DFT results

Zr2PdCu2 (space group I4/mmm) was studied in PBEsol+DMFT, where its maximum dynamically screened moment of a d shell in the paramagnetic state equals 0.021 Bohr magnetons, its highest instantaneous on-site magnetic moment of the d electrons equals 0.792 Bohr magnetons and its quasiparticle mass enhancement 1/Z equals 1.006.
CaGaIn5 (space group P4/mmm) was studied in vdW-DF, where its N(E) within ~0.2 eV of E_F equals 0.403 states/eV per atom.